Simulation summary

Y3TiFe8 (space group R3m)
functional: DFT-r2SCAN
energy of formation: -0.02 eV/atom

Cs2SiOS2 (space group P-1)
functional: DFT-HSE06
computed band gap: 4.48 eV